Computed values

Calculations on Mg3ZnSn2O8 (R-3m, no. 166) with PET-OMAD-S (machine-learned potential) yield a wavenumber of the lowest-lying optical phonon at the Brillouin zone centre (negative if imaginary) of 144.1 1/cm, a lattice thermal conductivity at 300 K, averaged over x, y and z of 16.31 W/(m·K), a phonon thermal conductivity κ_ph in the plane normal to c at 300 K of 16.09 W/(m·K), a lattice contribution to the c-axis thermal conductivity at 300 K of 16.76 W/(m·K) and a lattice thermal conductivity (κ_xx + κ_yy + κ_zz)/3 at 300 K with one isotope per element of 16.82 W/(m·K).
Calculations on Ca3BeN2O (P4/mmm, no. 123) with GGA-PBEsol yield a wavenumber of the lowest-lying optical phonon at the Brillouin zone centre (negative if imaginary) of 125.6 1/cm.